Computed values

Compound & System & Functional & Remark & Result \\
\hline
β-Si3N4(0001) with 6.0 OH and 6.0 NH per nm², carrying the product of O-H* + Ru(tmm)(CO)3 → O-Ru(CO)3(tmm·H)* & reaction Ru(CO)3(tmm·H)* + H2 → Ru(CO)2(tmm·H)(H2)* + CO, slab cell with a surface area of 1.50 nm² & optB88-vdW//r²SCAN+rVV10 & not checked against measurements; the slab has a lower form & reaction energy (from the separated reactants to the adsorbed products) 0.73 eV; reaction energy (from the separated reactants to the separated products) 0.92 eV; desorption energy of the gaseous product 0.20 eV \\
CH3CH(ads) → CH2CH(ads) + H(ads) on Si-terminated C54-phase TiSi2(111) & - & RPBE//rev-vdW-DF2 & not checked against measurements & reaction energy (each species adsorbed separately) 0.16 eV \\
amorphous Al2O3 with 7.2 OH per 100 Å² of surface & reaction O-H* + SnCl4 → O-SnCl3* + HCl, slab cell with a surface area of 1.11 nm² & ωB97M-V//r²SCAN+rVV10 & not checked against measurements; one patch of a glass that a learned potential made; other bonds change too; the slab has a lower form & reaction energy (from the separated reactants to the separated products) -0.44 eV \\
conversion of adsorbed MoO(OH)I2 and adsorbed hydrogen into adsorbed MoOI2 and adsorbed H2O on Mo(321) & - & r²SCAN+rVV10//rev-vdW-DF2 & this method puts whole depositions too far uphill; a bond is so stretched that an adsorbate may be little more than its pieces & reaction energy (each species adsorbed separately) 1.19 eV \\
amorphous HfO2 with 6.7 OH per nm² & reaction O-H* + HfCp2Cl2 → O-Hf(C5H5)Cl2* + CpH (HfCp2Cl2 = dichlorobis(cyclopentadienyl)hafnium) at a full inhibitor layer of (dimethylamino)trimethylsilane (bound by SiMe3(NMe2) + H* → SiC3H9* + C2H7N; 2.5 per nm²), 1.19 nm² cell & r²SCAN+rVV10 & not checked against measurements; one patch of a glass that a learned potential made; other bonds change too & reaction energy (from the separated reactants to the adsorbed products) 1.22 eV; reaction energy (from the separated reactants to the separated products) 1.01 eV \\
clean (110) surface of tungsten & reaction HfCp(NMe2)3 → C11H22HfN3* + H* (by C-H scission; HfCp(NMe2)3 = (cyclopentadienyl)tris(dimethylamido)hafnium) at a full inhibitor layer of HCOOH (bound by HCOOH → CHO2* + ½ H2; 7.4 per nm²), less one molecule per cell,, slab cell with a surface area of 1.48 nm² & r²SCAN+rVV10 & not checked against measurements; a product has no bond to the surface, and might desorb & reaction energy (from the separated reactants to the adsorbed products) -0.24 eV \\
elementary step cyclo[CCCH2CHCHCHCH2CH]* + O* -> cyclo[CCCH2CHCHCCH2CH]* + OH* on the Rh(111) surface & - & rev-vdW-DF2 & not checked against measurements & reaction energy (each species adsorbed separately) 0.21 eV \\
cleavage of iodine from surface-bound MoOI2, with MoOI and I both staying adsorbed, on Mo3Si(110) terminated by silicon & - & rev-vdW-DF2 & this method puts whole depositions too far uphill & reaction energy (each species adsorbed separately) 0.27 eV \\
methylated amorphous SiO2 (a model of SiOCH), with 2.8 Si-CH3 and 1.4 OH per nm² & reaction O-H* + RuCpEt(CO)2 → O-Ru(C5H5)(CO)2* + C2H6 (RuCpEt(CO)2 = dicarbonyl(cyclopentadienyl)(ethyl)ruthenium) at a full inhibitor layer of (dimethylamino)trimethylsilane (bound by SiMe3(NMe2) + H* → SiC3H9* + C2H7N; 0.7 per nm²), 1.45 nm² cell & HSE06-D3(BJ)//r²SCAN+rVV10 & not checked against measurements; one patch of a glass that a learned potential made; the slab may have a lower form & reaction energy (from the separated reactants to the adsorbed products) 0.06 eV; reaction energy (from the separated reactants to the separated products) 0.36 eV \\
the reaction SiBr* → Br* + Si* on Si-terminated tetragonal MoSi2(112) & - & optB88-vdW//rev-vdW-DF2 & not checked against measurements; the surface itself rearranges & reaction energy (each species adsorbed separately) -0.60 eV \\
amorphous SiBCN with 8 at.% H (Si28B24N54C8H10 model) & reaction B-C + HF → B-F + H-C of one molecule with one B-C bond, at one 1.64 Å bond picked for a low product, with the attacked B bonded to 1 N and 2 C, and the leaving C to 2 B and 2 Si at angles of 91°, 117° and 121° to the bond & PBE0-D3(BJ) on r²SCAN+rVV10 geometries & the same calculation in r2SCAN+rVV10 missed its lab check on reaction energies; the glass is a bond-switching model; this glass's gap and easiest reactions may be those of defects; the molecule splits at another bond first & reaction energy (from the free gas and the empty glass, negative if favourable) -2.26 eV \\
the reaction CH3CH2CH3* → CH3CHCH3* + H* on Co/Si-terminated CoSi(100) & - & rev-vdW-DF2 & not checked against measurements & reaction energy (each species adsorbed separately) 0.23 eV \\